Simulation summary

rSCAN gives Cs3PSSe2 (Cm, monoclinic) (remark: doubtful: it includes the strain energy of another functional's geometry) a mixing energy relative to Cs3PS3 and Cs3PSe3 in the R3m structure of 1.760 meV atom⁻¹.